Simulation summary

We ran PBEsol on a magnesium substitutional on tin in Si2GeSn (space group P3m1) (dopant: Mg, 25%) and found that its electronic DOS in a window of about ±0.4 eV centered on the Fermi energy is 0.179 states/eV per atom.
We ran HSE06 on Nb4S3Se4Te (space group Cm) and found that its computed band gap E_g is 0.0 eV.
When L10 PtZn (110) (space group P4/mmm) (18.3 Å thick film) is calculated with PBE, the surface energy per unit area is 1.5 J/m^2.
When CoZnTe2 (space group P-3m1) is calculated with SevenNet-l3i5 (machine-learned potential), the softest optical mode frequency at q = 0 (negative if unstable) is 30.40 cm⁻¹.